Computed values

amorphous Ga<sub>2</sub>O<sub>3</sub>, Ga atom (bonded to 3 O; to 4 O without the defect; 2.56 Å from the defect) at an O vacancy (charge +2; the missing O was bonded to 3 Ga; nearest metals Ga at 2.4 Å, Ga at 2.5 Å, Ga at 2.7 Å, Ga at 3.1 Å and Ga at 3.7 Å) by LAK on r²SCAN geometries (remark: such values missed their lab check; a learned potential made the glass; includes a lasting rearrangement of the glass) → ⁷¹Ga quadrupolar coupling constant C_Q 58.6 MHz
amorphous Ga-Zn oxide (Ga:Zn = 5:1), Ga atom (bonded to 4 O at 1.80 to 1.88 Å) (the higher in coupling of 2 such), defect-free, quenched sample 7 by HSE06 on r²SCAN geometries (remark: such values missed their lab check; a learned potential made the glass) → ⁷¹Ga quadrupolar coupling constant C_Q 14.1 MHz
amorphous In-Ga-Zn oxide (In:Ga:Zn = 1:4:1), Ga atom (with a share of the trapped electrons; neighbours O at 1.85, 1.89 and 1.91 Å; nearest metal Ga at 2.60 Å; 1.71 Å from the defect) at an O vacancy (charge 0; the missing O was bonded to 3 Ga; nearest metals Ga at 1.4 Å, Ga at 1.7 Å, Ga at 2.4 Å, Ga at 3.5 Å and In at 3.6 Å) by HSE06 on r²SCAN geometries (remark: such values missed their lab check; a learned potential made the glass) → ⁷¹Ga quadrupolar coupling constant C_Q -21.6 MHz, η<sub>Q</sub> 0.34
amorphous Ga-Zn oxide (Ga:Zn = 2:1), Ga atom (bonded to 4 O; 2.69 Å from the defect) at interstitial H (charge +1; as a hydroxyl; nearest metals Ga at 2.3 Å, Ga at 2.6 Å, Ga at 2.7 Å, Ga at 3.1 Å and Ga at 3.3 Å) by LAK on r²SCAN geometries (remark: such values missed their lab check; a learned potential made the glass; includes a lasting rearrangement of the glass) → ⁷¹Ga quadrupolar coupling constant C_Q -12.5 MHz
amorphous Ga-Zn-O with Ga:Zn = 1:1, Ga atom (bonded to 4 O; to 5 O without the defect; 2.09 Å from the defect) at an O vacancy (charge +2; the missing O was bonded to 2 Ga and 1 Zn; nearest metals Ga at 2.0 Å, Ga at 2.1 Å, Zn at 2.1 Å, Ga at 2.2 Å and Ga at 3.2 Å) by LAK on r²SCAN geometries (remark: such values missed their lab check; a learned potential made the glass; includes a lasting rearrangement of the glass) → ⁷¹Ga quadrupolar coupling constant C_Q -16.7 MHz
amorphous In-Ga oxide (In:Ga = 1:5), Ga atom (bonded to 5 O; 3.30 Å from the defect) at an O vacancy holding one H (charge -1; as H on metal; the missing O was bonded to 3 Ga; nearest metals Ga at 1.8 Å, Ga at 1.8 Å, Ga at 2.0 Å, Ga at 3.3 Å and Ga at 3.6 Å) by LAK on r²SCAN geometries (remark: such values missed their lab check; a learned potential made the glass; metals trap two of the electrons, and in HSE06 such forms are almost never as stable as charge +1) → ⁷¹Ga quadrupolar coupling constant C_Q 7.7 MHz
amorphous In-Ga oxide (In:Ga = 1:2), Ga atom (bonded to 4 O; 3.12 Å from the defect) at an O vacancy holding one H (charge -1; as H on metal; the missing O was bonded to 2 In and 1 Ga; nearest metals In at 1.6 Å, Ga at 1.8 Å, In at 2.5 Å, Ga at 3.1 Å and Ga at 3.3 Å) by HSE06 on r²SCAN geometries (remark: such values missed their lab check; a learned potential made the glass; metals trap two of the electrons, and in HSE06 such forms are almost never as stable as charge +1) → ⁷¹Ga quadrupolar coupling constant C_Q 23.3 MHz